When Fe₂OS in R3̄m is calculated with GGA-PBE (remark: not the ground state), the magnetic moment is 1.6 μ_B/atom.